Calculated properties

[hybrid DFT (HSE06)] Na2TlAs (P21/m), (010) surface, 4.5 Å film: ⟨dNN⟩ = 2.809 angstrom, slab thickness d between the centres of the outermost atoms = 3.068 angstrom, minimum interatomic distance = 2.788 angstrom
[DFT (r2SCAN)] ZnCd2SeTe2 (No. 8): a-axis lattice constant = 7.637 angstrom, b = 13.37 angstrom, lattice constant c = 7.194 angstrom
[BEEF-vdW] Co5MnGe3 (No. 193), Zn substitutional on Co (11-fold site), on 1 of 20 sublattice sites (remark: not the ground state; doubtful: the cells may differ in a second way, such as a distortion that only some of them made, so their differences needn't come from the stated change): N(E) within ~0.4 eV of EF = 0.922 states/eV per atom, spin polarization ratio near the Fermi energy = -28.42 %, total magnetic moment per cell = 22.67 Bohr magnetons
[DFT-PBEsol] Cs2NbClI5 (I4mm), neutral I vacancy (site 1 of 2), 36-atom cell: N(E) within ~0.4 eV of EF = 0.790 states/eV per atom
[rSCAN] C2N2H5Cl (No. 36), two-dimensional crystal, 2 ML: theoretical energy gap = 4.66 eV
[vdW-DF-cx] K2NiF4-type Ca2SiO4, Ir substitutional on Ca, on 1 of 10 sublattice sites (remark: doubtful: it includes the strain energy of another functional's geometry): substitutional energy = 9.51 eV
[DFT (r2SCAN)] Ga2NiZr6 (No. 189): N(E) within ~0.4 eV of EF = 1.011 states/eV per atom
[r2SCAN+SOC] Ni2MoSi3 (No. 160), W substitutional on Mo, on 1 of 4 sublattice sites: N(E) within ~0.4 eV of EF = 0.395 states/eV per atom
[DFT (r2SCAN)] Zn5MnHf6 (No. 71), (001) surface plane, 20.5 Å slab: ⟨dNN⟩ = 2.764 angstrom, slab thickness d between the centres of the outermost atoms = 18.94 angstrom, minimum interatomic distance = 2.639 angstrom
[DFT-PBEsol] Li2SnS3 (Cc): me* = 0.41 m_e
[SevenNet-l3i5 (machine-learned potential)] CoFe2Mn2 (No. 160), (11-20) surface plane, 7.3 Å slab: γ_surf = 2.40 J m-2
[DFT-PBEsol] AgHg2InSe4 (I-42m), neutral Se interstitial, 32-atom cell, from the pure elements: formation enthalpy = 1.19 eV